K4AgAuSbP (Cm) by SevenNet-0 (machine-learned potential) -> formation enthalpy -0.47 eV atom⁻¹